antipolar orthorhombic ZrO2 (space group Pbca) with substitutional silicon at 6.25% of cation sites and charge-uncompensated vacancies at 3.12% of O sites, zero pressure, one Zr30Si2O62 SQS / HSE06 on r2SCAN+rVV10 geometries (remark: not checked against measurements) / calculated band gap Eg (counting any defect levels): 1.87 eV
reactant complex of the gas-phase ligand exchange ScCp3 + AlH3 → ScHCp2 + AlH2Cp, spin-zero state / ωB97X-D3(BJ) / ΔS with respect to the free reactants at 298 K and 1 bar: -139.7 J/(mol K) / sum of Hirshfeld charges on the atoms of the first reactant: 0.35 e
Ti(H3SiO4)2(H2O)4²⁺ (aq), octahedral, singlet, ligand bound by 2 O, protonated at O ×6; ligand, in any protonation state: silicate / B3LYP-D4/C-PCM with no outer waters / d(O–H) of the most positively charged hydrogen: 0.973 Å / ZPE correction: 513.7 kJ mol⁻¹ / coordination number of the Ti center: 6
ReF5⁺ + O + 2e⁻ channel in electron ionization of gaseous ReOF5 / r2SCAN-D4//ωB97X-D3(BJ) (remark: not checked against measurements) / 0 K thermochemical threshold energy: 15.46 eV
the gas-phase dissociative ionization e⁻ + GaMe2(SH) → GaMe2 + SH⁺ + 2 e⁻ / B2GP-PLYP-D3(BJ)//ωB97X-D3(BJ) (remark: not checked against measurements) / 0 K thermochemical threshold energy: 14.10 eV
gaseous AsCl2(SH), name: dichloro(sulfanyl)arsine / binary-encounter-Bethe (BEB) theory on Hartree-Fock orbitals with an ωB97M-V threshold (remark: not checked against measurements) / total electron-impact ionization cross section at 100 eV: 12.6 Å² / total electron-impact ionization cross section at 200 eV: 9.59 Å² / total electron-impact ionization cross section at 500 eV: 5.41 Å² / total electron-impact ionization cross section at 1000 eV: 3.23 Å²
rutile TiO2/GeO2 (101) superlattice, 1/1 cation-layer sequence, stress-free, sp. gr. P21/c, ideal rutile axis convention / DFT (PBEsol) (remark: not checked against measurements) / lattice parameter a: 4.488 Å / b-axis length: 4.493 Å / cell parameter along the c axis: 2.943 Å / formula unit volume Vfu: 29.67 Å3 / maximum deviation of the cell angles from 90°: 0.3 degrees
loss of one H atom from adsorbed COOH to the Mo(110) surface, leaving CO2* and H*, at an oxygen precoverage of 10.7 atoms per nm², in-plane cell area 1.12 nm² / RPBE//rev-vdW-DF2 (remark: the layer rearranges into a lower form than its reference; the layer has a lower arrangement that the search missed; the barrier may be far too high, as the path may not begin at the reactant's lowest pose; the layer rearranges into a higher form than its reference, and a lower one may exist) / Ea of the reverse step, with the products adsorbed apart as the reference: 1.43 eV
gallium arsenide, complex of a silicon-on-gallium substitution and an oxygen-on-arsenic substitution, charge state +2 / DFT (r2SCAN) / mean Bader charge per atom for 2 Ga atoms lying 4.1 Å from the defect center: 0.67 e / Bader charge of one As atom 4.3 Å from the defect center: -0.65 e / mean Bader charge per atom for 2 As atoms lying 4.6 Å from the defect center: -0.65 e / Bader charge of one As atom 4.9 Å from the defect center: -0.66 e
amorphous ternary oxide containing gallium and zinc in a mole ratio of 1 to 1, Ga atom (bonded to 4 O at 1.88 to 1.89 Å), melt-quench model no. 1, without defects / HSE06 on r2SCAN geometries (remark: such values missed their lab check; a learned potential made the glass) / C_Q(⁷¹Ga): 13.0 MHz
bare W(110), tetrakis(dimethylamido)hafnium adsorbed, 1.13 nm² cell / r2SCAN+rVV10 / dipole moment change per cell upon adsorption (positive end outward = positive): 1.14 e Å / work-function shift on adsorption: -1.82 eV / ΔE_ZPE of adsorption: 0.04 eV / adsorption entropy from harmonic vibrational frequencies at 250 °C and 1 bar: -305 J/(mol K)
the gas-phase dissociation NiCl2(AsH3) → NiCl(AsH3) + Cl / CCSD(T)//ωB97X-D3(BJ) (remark: not checked against measurements) / bond dissociation energy at 0 K: 2.87 eV
monoclinic ZrO2 [P21/c], N on O's site next to a vacancy of O, in the lowest form on its migration path / DFT (r2SCAN) (remark: a rival form or path lies close; not checked against measurements) / ΔV_rel (q = -1, EF = EV): 1.9 Å3 / relaxation volume at charge -1, Fermi level at the bottom of the conduction band: 1.8 Å3
Cu on the Al site at the Σ3 (111)[1-10] symmetric tilt grain boundary of CsCl-type NiAl, number of solute atoms per unit GB area = 1.76 nm⁻² / DFT (PBEsol) (remark: not checked against measurements; the solute's site lies off the boundary plane) / segregation energy at the most favorable site relative to the corresponding bulk NiAl site, negative if segregating: 0.00 eV
cubic indium oxide, aluminum-on-indium substitution, charge state +1, total spin 1/2, In site with CN = 6 (avg. In–O 2.19 Å), point group ≈ C2 / PBEsol on HSE06 geometries / summed spin population Σρ(Al): -0.01 electrons / summed spin population Σρ(In): 0.00 electrons / summed spin population Σρ(O): 1.01 electrons
Cu-for-Mo substitution in amorphous Mo2C, mean of the per-site values / RPBE on r2SCAN geometries (remark: not checked against measurements; a learned potential made the glass; sites were chosen for an easy hop of the host's atom) / solute–vacancy binding energy for an adjacent Mo vacancy (positive = attraction): 0.21 eV